Simulation summary

| Compound | Space group | System | Method | Surface energy σ [J m-2] |
|---|---|---|---|---|
| Lu2Co12P7 | P-6 | (10-11) surface | r²SCAN | 2.19 |